| compound | symmetry | system | method | remark | result | measured |
|---|---|---|---|---|---|---|
| Be2SnGeP4 | I-4 | - | r2SCAN | - | ΔE_f -0.30 eV per atom | - |
| scandium zirconium oxide (Sc6Zr2O) | P-3m1 | - | r2SCAN | - | compression modulus 76 GPa | - |
| chalcopyrite ZnGeP2 | I-42d | temperature: 300, bands: hse06, carriers: holes, doping: 19 | perturbation theory (r²SCAN) | - | optical dielectric constant (AMSET input) 10.6 | - |
| yttrium scandium oxide (YSc3O6) | P2_1/m | (10-1) surface | r2SCAN | - | surface formation energy 1.49 J m-2 | - |
| B1 lead(II) selenide | - | - | HSE06 | - | calculated E_gap 0.79 eV | band gap = 0.28 eV (300 K, direct) |
| Lu3P2Se | P-3m1 | (10-13) surface | r2SCAN | - | WF 3.31 eV | - |
| Fe-Co compound Fe13Co2 | C2/m | - | r²SCAN, for the best-conducting or the mean polarisation | above a zero of ε1 at 2.81 eV that is too damped to count | lowest plasmon energy for the electric field along the most conductive direction or averaged over directions 7.04 eV | - |
| hafnium iridium germanide (Hf2IrGe) | P2_1/m | (111) surface | r2SCAN | - | surface formation energy 1.54 J m-2 | - |
| Ag2MgGeSe4 | I-4 | - | r²SCAN's bands fitted to HSE06's (with spin-orbit coupling) | - | electronic band gap used (HSE06 hybrid functional, spin-orbit effects included) 1.52 eV | - |
| Hg2GeSe4 | I-4 | - | r²SCANh | without LO-TO splitting | top zone-centre optical mode 283 cm-1 | - |
| Ruddlesden-Popper Ba2SnO4 | I4/mmm | - | strained cells' levels (r²SCAN, without spin-orbit coupling) | - | CBM deformation potential E_def 5.7 eV | - |
| calcium gold germanide (Ca3Au2Ge3) | Cmcm | (021) surface | r2SCAN | perhaps lowered by a distortion | surface formation energy 0.89 J m-2 | - |
| cerium vanadium oxide (CeV2O5) | Cmcm | - | HSE06 | - | calculated E_g^dir 1.26 eV | - |
| silver copper tantalum telluride (Ag2CuTaTe4) | P-42m | - | r²SCAN+rVV10 | - | ΔE_f -0.25 eV per atom | - |
| RbCd(SCN)3 | P21/c | (010) surface | r2SCAN | - | valence band maximum below the vacuum level 5.53 eV | - |
| magnesium aluminum chromium sulfide (Mg2Al3CrS8) | R-3m | - | r2SCAN | - | r2SCAN BTE mean free path Λ_50 at 50% thermal conductivity accumulation at room temperature 85.2 nm; four-phonon contribution to the total scattering rate of heat-carrying phonons at room temperature (r2SCAN) 4.14 % | - |